Simulation summary

| Crystal | Case | Method | Remark | Result |
|---|---|---|---|---|
| cyclo[CH2CH2CH2CH2CH2CH2CH2CH] adsorbed on Rh(211) | - | optB88-vdW//rev-vdW-DF2 | the same calculation in rev-vdW-DF2 missed its lab check | formation energy (against CH4(g) and H2(g)) 4.78 eV |
| amorphous Al2O3 with 7.2 OH per nm² | reaction Mo(cht)(CO)3 → Mo(cht)(CO)2* + CO (Mo(cht)(CO)3 = tricarbonyl(cycloheptatriene)molybdenum) at a full inhibitor layer of aniline (bound by aniline + OH* → C6H6N* + H2O; 4.5 per nm²), 1.11 nm² cell | optB88-vdW//r2SCAN+rVV10 | not checked against measurements; a structure isn't fully relaxed; from a constrained structure, not a true saddle; one patch of a glass that a learned potential made; other bonds change too; the slab has a lower form | transition-state energy (relative to the separated reactants) 8.15 eV; activation barrier (from the adsorbed state) 8.89 eV; shift of the transition-state energy by the inhibitor (inhibited less uninhibited surface, each at its best site) 8.00 eV |
| a-SiC:H with 42 at.% H (modeled as Si$_{40}$C$_{44}$H$_{60}$) | reaction Si-C + HF → Si-F + H-C of one molecule with one Si-C bond, one reaction site selected for a low transition state, bond length 1.9 Å, 4 C on the attacked Si, 4 Si on the leaving C, angles to that bond at C of 86°, 121° and 122° | r2SCAN+rVV10 | not checked against measurements; the glass is a bond-switching model | energy of the molecule beside the bond before it reacts (relative to the free gas and the empty glass) -0.43 eV |
| isolated slab with 6 metal-atom layers built from bulk P21/c HfO$_{2}$ in the (001) orientation | clean surface | r2SCAN+rVV10 | not checked against measurements | surface energy (mean of both faces) 2.03 J/m²; energy relative to the bulk monoclinic (P21/c) phase 557.6 meV per cation; magnitude of the difference between its faces' vacuum levels 0.00 eV |
| clean W(110) surface | tetrakis(ethylmethylamido)hafnium adsorbed on a full inhibitor layer of ethanol (bound by EtOH → C2H5O* + ½ H2; 6.7 per nm²), less one molecule per cell,, A = 1.48 nm², P = 10 Pa | transition-state theory on r2SCAN+rVV10 | not checked against measurements; the reference layer relaxed to a lower form; with estimated vibrations | log10 of the equilibrium fractional coverage by the intact molecule, ignoring reactions (250 °C) -9.4 |
| restructured amorphous InGaZnO$_{4}$ bearing OH groups, of which 1.7 per nm² have been replaced with fluorine | reaction OH(surface) + HF(g) → F(surface) + H2O(g), surface unit cell of 1.16 nm² | rev-vdW-DF2//r2SCAN+rVV10 | not checked against measurements; one patch of a glass that a learned potential made | mean reaction energy (from zero up to this coverage) -0.37 eV; mean reaction energy (from 0.9 per nm² up to this coverage) -0.38 eV |
| gaseous RuH⁻ | triplet, anion of: ruthenium monohydride | ωB97X-D3(BJ) | - | zero-point energy 0.105 eV; harmonic wavenumber 1696 cm-1 |
| one Sc atom on free-standing monolayer h-BN with a single B vacancy whose 3 rim atoms are replaced by O | - | RPBE on r2SCAN+rVV10 geometries | not checked against measurements | barrier to pass through the sheet from where it lands 1.94 eV |